Calculated properties

OH-terminated α-cristobalite SiO2(101), 4.9 single SiOH/nm², reaction O-Si(nPr)(OMe)2* + H2O → O-Si(nPr)(OH)(OMe)* + MeOH (co-reactant's ligand exchange; following O-H* + Si(nPr)(OMe)3 → O-Si(nPr)(OMe)2* + MeOH; the grafted Si is bonded to one O of the surface), 1.63 nm² cell / rev-vdW-DF2//r²SCAN+rVV10 (remark: not checked against measurements) / adsorption energy of the reactant before it reacts (negative values mean binding) -0.69 eV / net reaction energy including product desorption, from separated reactants to separated products 0.17 eV / reaction energy at the most stable site found, from separated reactants to separated products -0.02 eV / E_rxn with the gaseous product still adsorbed, relative to the separated reactants -0.40 eV / desorption energy of the gaseous product 0.56 eV